First-principles data

| Compound | Method | Eckart tunneling factor at the highest transition state (100 °C) | Eckart tunneling factor at the highest transition state (200 °C) | Eckart tunneling factor at the highest transition state (300 °C) | Eckart tunneling factor at the highest transition state (400 °C) |
|---|---|---|---|---|---|
| gas-phase addition Mo((CH3)3CN)2Cl2 + SiH2Cl2 → Mo(SiH2ClNC(CH3)3)((CH3)3CN)Cl3 | ωB97M-V//ωB97X-D3(BJ) | 1 | 1 | 1 | 1 |